{"compound": "Sn2GeSb6Se6Te6", "system": "2D sheet", "method": "PBE", "average nearest-neighbour interatomic distance [Å]": 2.889, "thickness t measured between outermost atomic centres [Å]": 11.20, "lattice constant a [Å]": 7.267, "average nearest-neighbor distance around Ge (CN = 3) [Å]": 2.624, "average nearest-neighbor distance around Sn (CN = 3) [Å]": 2.826}
{"compound": "orthorhombic V2O5", "space_group": "#59", "system": "2D sheet, layer count 2", "method": "r2SCAN+D3(BJ)", "average nearest-neighbour interatomic distance [Å]": 1.684, "thickness t measured between outermost atomic centres [Å]": 8.576, "mean interlayer spacing ⟨d⟩ [Å]": 4.385}
{"compound": "Fe2PBr", "space_group": "P4mm", "system": "sheet, 4 layers", "method": "rev-vdW-DF2", "average nearest-neighbour interatomic distance [Å]": 2.345, "thickness t measured between outermost atomic centres [Å]": 20.79, "mean interlayer spacing ⟨d⟩ [Å]": 5.816}
{"compound": "NiAl7", "space_group": "#187", "system": "(11-20) surface, slab thickness = 4.2 Å", "method": "PBEsol", "average nearest-neighbour interatomic distance [Å]": 2.573, "geometric slab thickness excluding atomic radii [Å]": 2.930, "minimum nearest-neighbour distance [Å]": 2.332}
{"compound": "ordered W0.5Mo0.5Se2", "space_group": "#12", "system": "2D sheet, 1 monolayer", "method": "r2SCAN+rVV10", "average nearest-neighbour interatomic distance [Å]": 2.530, "thickness t measured between outermost atomic centres [Å]": 3.329, "lattice constant a [Å]": 3.306, "length of lattice vector b [Å]": 5.728}
{"compound": "HfMoCN", "space_group": "#156", "system": "(11-20) surface, slab thickness = 4.5 Å", "method": "PBEsol", "average nearest-neighbour interatomic distance [Å]": 2.068, "geometric slab thickness excluding atomic radii [Å]": 3.034, "minimum nearest-neighbour distance [Å]": 2.011}
{"compound": "ordered AlP0.5As0.25Sb0.25", "space_group": "#160", "system": "(11-20) surface, slab thickness = 4.1 Å", "method": "PBE", "average nearest-neighbour interatomic distance [Å]": 2.383, "geometric slab thickness excluding atomic radii [Å]": 3.118, "minimum nearest-neighbour distance [Å]": 2.301}
{"compound": "vaesite (NiS2)", "system": "(001) surface, slab thickness = 8.3 Å", "method": "PBEsol", "average nearest-neighbour interatomic distance [Å]": 2.158, "geometric slab thickness excluding atomic radii [Å]": 6.852, "minimum nearest-neighbour distance [Å]": 2.093}